First-principles data

crystal	case	functional	remark	result
the reaction CH2C(CH2)NC* → CH2CCH2* + CN* on Ni-terminated δ-Ni2Si(100) (axes b < a < c) precovered with 7.6 Si per nm²	1.05 nm² cell	harmonic transition-state theory on r²SCAN+rVV10//rev-vdW-DF2	the same calculation in rev-vdW-DF2 missed its lab check on clean surfaces' barriers; the barrier may be too high, as the path starts above the reactants' lowest state	log10 of the forward rate constant in s⁻¹ at 200 °C 1.0; log10 of the forward rate constant in s⁻¹ at 300 °C 3.2; log10 of the forward rate constant in s⁻¹ at 400 °C 4.8; log10 of the reverse rate constant in s⁻¹ at 300 °C, per site at unit coverages 2.4
reaction MoCp(CO)2(NO)* → MoCp(CO)(NO)* + CO* on Mo(321) precovered with 10.8 NH per nm²	1.67 nm² cell	harmonic transition-state theory on RPBE//rev-vdW-DF2	the surface itself rearranges; an adsorbed state may be short-lived; it may split as it lands; the saddle has no imaginary mode on a rigid slab; an earlier saddle may be higher; may be too fast, as any rise to the separated fragments isn't counted	log10 of the forward rate constant in s⁻¹ at 200 °C -5.0; log10 of the forward rate constant in s⁻¹ at 300 °C -2.4; log10 of the forward rate constant in s⁻¹ at 400 °C -0.5
reaction Ru(acac)2(CO)2* → Ru(acac)(CO)2* + acac* on Al-terminated RuAl(100) precovered with 1.9 acac per nm²	1.61 nm² cell, acac: acetylacetonate	harmonic transition-state theory on RPBE//rev-vdW-DF2	an adsorbed state may be short-lived; the barrier may be far too high, as the path may not begin at the reactant's lowest pose; may be too fast, as any rise to the separated fragments isn't counted	log10 of the forward rate constant in s⁻¹ at 200 °C 2.0; log10 of the forward rate constant in s⁻¹ at 300 °C 4.1; log10 of the forward rate constant in s⁻¹ at 400 °C 5.5
splitting of chemisorbed CH$_{3}$CH$_{2}$CH$_{3}$ into adsorbed CH$_{3}$CH$_{2}$CH$_{2}$ and a hydrogen adatom on Al-terminated NiAl(100)	-	harmonic transition-state theory on r²SCAN+rVV10//rev-vdW-DF2	the same calculation in rev-vdW-DF2 missed its lab check on barriers	log10 of the forward rate constant in s⁻¹ at 200 °C 3.1; log10 of the forward rate constant in s⁻¹ at 300 °C 4.6; log10 of the forward rate constant in s⁻¹ at 400 °C 5.6; log10 of the reverse rate constant in s⁻¹ at 300 °C, per site at unit coverages -1.2; common logarithm of the reaction probability per molecule striking the surface from the gas at 300 °C -8.1
H elimination from adsorbed Rh(hfac)(CO)$_{2}$, Rh(hfac)(CO)$_{2}$* → Rh(CF$_{3}$C(O)CC(CF$_{3}$)O)(CO)$_{2}$* + H*, on Rh(111) at an Al precoverage of 11.4 nm⁻²	1.57 nm² cell, hfac: hexafluoroacetylacetonate	harmonic transition-state theory on RPBE//rev-vdW-DF2	the surface itself rearranges; it may split as it lands; the layer has a lower arrangement that the search missed; the layer rearranges into a higher form than its reference, and a lower one may exist; the search may have missed a lower arrangement of the layer; may be too fast, as any rise to the separated fragments isn't counted	log10 of the forward rate constant in s⁻¹ at 200 °C -11.0; log10 of the forward rate constant in s⁻¹ at 300 °C -6.8; log10 of the forward rate constant in s⁻¹ at 400 °C -3.9
cleavage of N(CH$_{3}$)$_{2}$* into CH$_{3}$NCH$_{2}$* and H* on Al/Cu-terminated η2-CuAl(001) (setting with b shortest and a longest)	-	harmonic transition-state theory on optB88-vdW//rev-vdW-DF2	the same calculation in rev-vdW-DF2 missed its lab check on barriers; the barrier may be too low, as DFT didn't follow the whole path	log10 of the forward rate constant in s⁻¹ at 200 °C 5.7; log10 of the forward rate constant in s⁻¹ at 300 °C 7.0; log10 of the forward rate constant in s⁻¹ at 400 °C 7.9; log10 of the reverse rate constant in s⁻¹ at 300 °C, per site at unit coverages 6.3
surface reaction Mo(NH)F(ads) + H(ads) → Mo(NH)(ads) + HF(ads) on Mo/N-terminated β-Mo$_{2}$N(001)	-	harmonic transition-state theory on rev-vdW-DF2	this method missed its lab check on barriers	log10 of the forward rate constant in s⁻¹ at 200 °C, per site at unit coverages -15.4; log10 of the forward rate constant in s⁻¹ at 300 °C, per site at unit coverages -10.3; log10 of the forward rate constant in s⁻¹ at 400 °C, per site at unit coverages -6.7
dissociation of adsorbed N$_{2}$ into 2 N adatoms on Ru(10$\bar{1}$5) with NH preadsorbed at 8.9 nm⁻²	1.35 nm² cell	harmonic transition-state theory on RPBE//rev-vdW-DF2	the barrier may be too high, as the path starts above the reactants' lowest state; the reactant is unbound in this method, so this means little	log10 of the forward rate constant in s⁻¹ at 200 °C -2.3; log10 of the forward rate constant in s⁻¹ at 300 °C 0.1; log10 of the forward rate constant in s⁻¹ at 400 °C 1.8
the reaction CH3CH(CH3)OH* → CH3CH(CH2)OH* + H* on Ir(111) precovered with 1.9 (MeCp) per nm²	1.61 nm² cell	harmonic transition-state theory on RPBE//rev-vdW-DF2	may be too fast, as any rise to the separated fragments isn't counted; the reactant is unbound in this method, so this means little	log10 of the forward rate constant in s⁻¹ at 200 °C -2.0; log10 of the forward rate constant in s⁻¹ at 300 °C 0.4; log10 of the forward rate constant in s⁻¹ at 400 °C 2.0
the reaction Al(N(CH3)2)2(Cp)* → Al(N(CH3)2)(Cp)* + N(CH3)2* on Al-terminated Ni2Al3(10-11)	-	harmonic transition-state theory on r²SCAN+rVV10//rev-vdW-DF2	the same calculation in rev-vdW-DF2 missed its lab check on barriers; an adsorbate's ring lies on the surface, and has nearly left its metal	log10 of the forward rate constant in s⁻¹ at 200 °C 3.7; log10 of the forward rate constant in s⁻¹ at 300 °C 5.5; log10 of the forward rate constant in s⁻¹ at 400 °C 6.8
reaction Cu(P(CH3)3)(acac)* → Cu(acac)* + P(CH3)3* on Al-terminated θ-CuAl2(001) precovered with 5.5 C2H5 per nm²	1.83 nm² cell, acac: acetylacetonate	harmonic transition-state theory on r²SCAN+rVV10//rev-vdW-DF2	the same calculation in rev-vdW-DF2 missed its lab check on clean surfaces' barriers; the surface itself rearranges; an adsorbed state may be short-lived; it may split as it lands; the layer rearranges into a higher form than its reference, and a lower one may exist; a lower path, on which other bonds change too, may exist; may be too fast, as any rise to the separated fragments isn't counted	log10 of the forward rate constant in s⁻¹ at 200 °C 7.7; log10 of the forward rate constant in s⁻¹ at 300 °C 7.9; log10 of the forward rate constant in s⁻¹ at 400 °C 8.1
reaction SiH$_{2}$Cl$_{2}$* → SiH$_{2}$Cl* + Cl* on Si-terminated CoSi$_{2}$(111) precovered with 4.0 (Cp) per nm²	1.49 nm² cell	harmonic transition-state theory on r²SCAN+rVV10//rev-vdW-DF2	the same calculation in rev-vdW-DF2 missed its lab check on clean surfaces' barriers; the layer has a lower arrangement that the search missed; the barrier may be too low, as DFT didn't follow the whole path	log10 of the forward rate constant in s⁻¹ at 200 °C -6.1; log10 of the forward rate constant in s⁻¹ at 300 °C -2.8; log10 of the forward rate constant in s⁻¹ at 400 °C -0.4; decadic logarithm of the reactive sticking coefficient at 300 °C in the absence of blocking by the layer -14.9